PET-MAD-S 1.6 (machine-learned potential) gives Y6Tl2SiC (space group Fm-3m, #225) (remark: doubtful: the cell and its end members may not have kept one structure) an energy relative to the composition-weighted average of Y3TlC and Y3TlSi in their Pm-3m forms of 5.682 meV atom⁻¹.